Simulation summary

Calculations on interstitial C in TiSi2 (Fddd) (with a the shortest axis and c the longest) with r²SCAN (remark: not checked against measurements) yield a defect formation energy relative to the lowest-energy C site at the Si-rich limit where a native defect becomes spontaneous of 0.13 eV. With r²SCAN, we obtain for the rearranged defect that began as C on Zr's site in tetragonal Zr2Si (#140) (remark: not checked against measurements; a host atom left its site as it relaxed) a defect formation energy relative to the lowest-energy C site at the Zr-rich limit where a native defect becomes spontaneous of 5.84 eV, a defect formation energy relative to the lowest-energy C site at the Si-rich limit where a native defect becomes spontaneous of 2.32 eV and a ΔE_f relative to the most stable C site (midpoint chemical potentials) of 3.32 eV. Calculations on interstitial C next to a vacancy of Al in Al3Ta (I4/mmm) (vacancy on the 4d Al site, D022 structure) with RPBE (remark: not checked against measurements) yield a defect formation energy relative to the lowest-energy C site at the Al-rich limit where a native defect becomes spontaneous of 1.27 eV, a defect formation energy relative to the lowest-energy C site at the Ta-rich limit where a native defect becomes spontaneous of 0.60 eV and a ΔE_f relative to the most stable C site (midpoint chemical potentials) of 0.94 eV. With RPBE, we obtain for off-center C on Al's site in cubic Al2Pt (#225) (remark: not checked against measurements; a lower pair with a displaced host atom isn't counted; only metastable, as the same atoms are lower as a pair) a defect formation energy relative to the lowest-energy C site at the Pt-rich limit where a native defect becomes spontaneous of 1.77 eV.